## monoclinic Nb3Ti3Si2 [P2_1/m], superlattice period 2 + 2
PET-MAD-S 1.6 (machine-learned potential) results
average volume per atom: 16.2 Å³/atom

## Y2FeAu [P4/mmm]
r2SCAN results
D(E) averaged from about 0.4 eV below to about 0.4 eV above E_F: 0.943 states/eV per atom
spin polarisation in the vicinity of the Fermi level: -35.17 %

## SnNi2Te2, 2D form, two monolayers stacked with a 180° twist, tellurium above nickel
r²SCAN+D3(BJ) results
D(E) averaged from about 0.2 eV below to about 0.2 eV above E_F: 0.537 states/eV per atom
bilayer binding energy: 0.488 J/m2

## orthorhombic Sn2Ir2Li [Pmmn]
PBEsol results
E_form: -0.26 eV/atom

## orthorhombic CuScSi [Pnma]
PET-OMat-S (machine-learned potential) results
average volume per atom: 15.7 Å³/atom

## CuNi [P-6m2], 3 + 3 superlattice
PBEsol results
ρ: 9.351 g/cm^3
mean nearest-neighbour (NN) spacing: 2.462 angstrom
a: 2.478 angstrom
cell parameter along the c axis: 12.25 angstrom
mean nearest-neighbour (NN) distance of nickel for a coordination number of 12: 2.471 angstrom
mean nearest-neighbour (NN) distance of copper for a coordination number of 12: 2.500 angstrom

## MnSeS [P3m1], 1 + 1 superlattice
r²SCAN+rVV10 results
D(E) averaged from about 0.4 eV below to about 0.4 eV above E_F: 0.229 states/eV per atom
spin polarisation in the vicinity of the Fermi level: 74.59 %
largest atomic spin magnetic moment: 3.306 Bohr magnetons

## monoclinic PNBrCl [Cm], superlattice period 2 + 2
HSE06+D3 results
theoretical bandgap: 5.01 eV

## Sc4CuAuZnAl [P3m1], 3 + 3 superlattice
HSE06 results
average volume per atom: 18.9 Å³/atom

## In3Ga3As2Sb4 [C222], 2 + 2 superlattice
HSE06 results
average volume per atom: 23.8 Å³/atom

## Cs2PdSb2 [Cmcm]
r2SCAN results
average volume per atom: 40.1 Å³/atom

## NbFe2Pt [P4/mmm]
MGGAC results
D(E) averaged from about 0.4 eV below to about 0.4 eV above E_F: 0.572 states/eV per atom
spin polarisation in the vicinity of the Fermi level: -62.20 %
largest atomic spin magnetic moment: 2.158 Bohr magnetons